Simulation summary

DFT-PBEsol run on La6Co2Mn (space group P-31m) finished: C44 = 7.09 GPa, VRH Poisson's ratio = 0.336, longitudinal acoustic velocity (polycrystalline average) = 2.466 km s⁻¹, polycrystalline shear wave velocity = 1.225 km s⁻¹, Debye temperature ΘD from the average sound velocity = 134.2 K
BEEF-vdW run on Ru₂MoNb₃ (space group P4/mmm) finished: C44 = 75.01 GPa, VRH Poisson's ratio = 0.349, longitudinal acoustic velocity (polycrystalline average) = 5.746 km s⁻¹, polycrystalline shear wave velocity = 2.765 km s⁻¹, Debye temperature ΘD from the average sound velocity = 364.7 K
PET-MAD-S 1.6 (machine-learned potential) run on AgBGeS4 (space group I-4) finished: C44 = 32.32 GPa, VRH Poisson's ratio = 0.297, longitudinal acoustic velocity (polycrystalline average) = 4.820 km s⁻¹, polycrystalline shear wave velocity = 2.588 km s⁻¹, Debye temperature ΘD from the average sound velocity = 316.6 K
PET-OMat-S (machine-learned potential) run on Pd₂Ir₇ (space group P6̄2m), using the Ni₇Pd₂ cell parameters finished: C44 = 152.0 GPa, VRH Poisson's ratio = 0.373, longitudinal acoustic velocity (polycrystalline average) = 6.600 km s⁻¹, polycrystalline shear wave velocity = 2.968 km s⁻¹, Debye temperature ΘD from the average sound velocity = 434.4 K
DFT-PBEsol run on Cr₂CdGeO₆ (space group R3) finished: C44 = 88.19 GPa, max. atomic spin moment ms = 2.567 Bohr magnetons, VRH Poisson's ratio = 0.316, longitudinal acoustic velocity (polycrystalline average) = 7.161 km s⁻¹, polycrystalline shear wave velocity = 3.718 km s⁻¹, Debye temperature ΘD from the average sound velocity = 569.3 K
MACE-MPA-0 (machine-learned potential) run on ZrTh₂O₆ (space group P3̄m1) finished: C44 = 120.6 GPa, VRH Poisson's ratio = 0.315, longitudinal acoustic velocity (polycrystalline average) = 6.074 km s⁻¹, polycrystalline shear wave velocity = 3.159 km s⁻¹, Debye temperature ΘD from the average sound velocity = 440.1 K
MACE-MPA-0 (machine-learned potential) run on CoMnP (space group P4/nmm) finished: C44 = 76.26 GPa, VRH Poisson's ratio = 0.252, longitudinal acoustic velocity (polycrystalline average) = 6.042 km s⁻¹, polycrystalline shear wave velocity = 3.481 km s⁻¹, Debye temperature ΘD from the average sound velocity = 505.1 K
PET-OMAD-S (machine-learned potential) run on GaAgPdPt (space group P4mm) finished: C44 = 69.10 GPa, VRH Poisson's ratio = 0.347, longitudinal acoustic velocity (polycrystalline average) = 4.197 km s⁻¹, polycrystalline shear wave velocity = 2.031 km s⁻¹, Debye temperature ΘD from the average sound velocity = 275.8 K
MACE-MPA-0 (machine-learned potential) run on SnGaLiSe₄ (space group I4̄) finished: C44 = 21.32 GPa, VRH Poisson's ratio = 0.238, longitudinal acoustic velocity (polycrystalline average) = 2.982 km s⁻¹, polycrystalline shear wave velocity = 1.749 km s⁻¹, Debye temperature ΘD from the average sound velocity = 191.5 K
MACE-MPA-0 (machine-learned potential) run on Zr2CoPtCu2Ga2 (space group P-4m2) (remark: doubtful: it relaxed to a cell whose proportions differ from the given one's by over 8%) finished: C44 = 52.69 GPa, VRH Poisson's ratio = 0.419, longitudinal acoustic velocity (polycrystalline average) = 4.448 km s⁻¹, polycrystalline shear wave velocity = 1.656 km s⁻¹, Debye temperature ΘD from the average sound velocity = 225.6 K
MACE-MPA-0 (machine-learned potential) run on NiTa₅ (space group P4/mmm) finished: C44 = 45.28 GPa, VRH Poisson's ratio = 0.397, longitudinal acoustic velocity (polycrystalline average) = 4.114 km s⁻¹, polycrystalline shear wave velocity = 1.701 km s⁻¹, Debye temperature ΘD from the average sound velocity = 222.7 K
PET-OMat-S (machine-learned potential) run on MoTa₄Si₃C₈ (space group P3m1) finished: C44 = 30.38 GPa, VRH Poisson's ratio = 0.355, longitudinal acoustic velocity (polycrystalline average) = 5.794 km s⁻¹, polycrystalline shear wave velocity = 2.747 km s⁻¹, Debye temperature ΘD from the average sound velocity = 394.4 K
PET-OMat-S (machine-learned potential) run on ZrCo6Ge4Si2 (space group P-6m2) finished: C44 = 84.36 GPa, VRH Poisson's ratio = 0.259, longitudinal acoustic velocity (polycrystalline average) = 6.332 km s⁻¹, polycrystalline shear wave velocity = 3.614 km s⁻¹, Debye temperature ΘD from the average sound velocity = 510.4 K
SevenNet-0 (machine-learned potential) run on Al₄Au₃AgO₈ (space group R3̄m) finished: C44 = 25.52 GPa, VRH Poisson's ratio = 0.346, longitudinal acoustic velocity (polycrystalline average) = 5.383 km s⁻¹, polycrystalline shear wave velocity = 2.612 km s⁻¹, Debye temperature ΘD from the average sound velocity = 387.1 K
PET-OMat-S (machine-learned potential) run on WTa₂Si₂C₅ (space group P3m1) finished: C44 = 39.85 GPa, VRH Poisson's ratio = 0.346, longitudinal acoustic velocity (polycrystalline average) = 5.798 km s⁻¹, polycrystalline shear wave velocity = 2.812 km s⁻¹, Debye temperature ΘD from the average sound velocity = 405.4 K
DFT (LDA) run on GeSSe (space group P6₃mc) finished: C44 = 15.64 GPa, VRH Poisson's ratio = 0.285
MACE-MPA-0 (machine-learned potential) run on HgIrBa₂N (space group P4/mmm) finished: C44 = 14.50 GPa, VRH Poisson's ratio = 0.295, longitudinal acoustic velocity (polycrystalline average) = 2.864 km s⁻¹, polycrystalline shear wave velocity = 1.544 km s⁻¹, Debye temperature ΘD from the average sound velocity = 169.2 K
DFT-PBEsol run on Sc₈Ge₄TeSe₃ (space group R3̄m) finished: C44 = 64.39 GPa, VRH Poisson's ratio = 0.267, longitudinal acoustic velocity (polycrystalline average) = 5.209 km s⁻¹, polycrystalline shear wave velocity = 2.936 km s⁻¹, Debye temperature ΘD from the average sound velocity = 354.2 K
MACE-MPA-0 (machine-learned potential) run on pentacopper silicide (space group P6̄2m) finished: C44 = 45.77 GPa, VRH Poisson's ratio = 0.356, longitudinal acoustic velocity (polycrystalline average) = 5.072 km s⁻¹, polycrystalline shear wave velocity = 2.401 km s⁻¹, Debye temperature ΘD from the average sound velocity = 352.1 K
DFT-PBEsol run on CoZrLiSi (space group F4̄3m) finished: C44 = 99.38 GPa, VRH Poisson's ratio = 0.250, longitudinal acoustic velocity (polycrystalline average) = 6.798 km s⁻¹, polycrystalline shear wave velocity = 3.923 km s⁻¹, Debye temperature ΘD from the average sound velocity = 551.9 K
MACE-MPA-0 (machine-learned potential) run on Ta4NbC4 (space group I4/m) finished: C44 = 144.2 GPa, VRH Poisson's ratio = 0.267, longitudinal acoustic velocity (polycrystalline average) = 6.263 km s⁻¹, polycrystalline shear wave velocity = 3.531 km s⁻¹, Debye temperature ΘD from the average sound velocity = 508.4 K
MACE-MPA-0 (machine-learned potential) run on ZnMnCa₂O₂SeS (space group P3m1) finished: C44 = 30.92 GPa, VRH Poisson's ratio = 0.300, longitudinal acoustic velocity (polycrystalline average) = 5.236 km s⁻¹, polycrystalline shear wave velocity = 2.800 km s⁻¹, Debye temperature ΘD from the average sound velocity = 348.7 K
PET-OMat-S (machine-learned potential) run on Bi₃Hg₄Cs (space group P4/mmm) finished: C44 = 10.89 GPa, VRH Poisson's ratio = 0.374, longitudinal acoustic velocity (polycrystalline average) = 2.132 km s⁻¹, polycrystalline shear wave velocity = 0.955 km s⁻¹, Debye temperature ΘD from the average sound velocity = 98.23 K
PET-OMAD-S (machine-learned potential) run on Hf3Zr2VN6 (space group P3m1) finished: C44 = 113.0 GPa, VRH Poisson's ratio = 0.268, longitudinal acoustic velocity (polycrystalline average) = 6.351 km s⁻¹, polycrystalline shear wave velocity = 3.574 km s⁻¹, Debye temperature ΘD from the average sound velocity = 532.6 K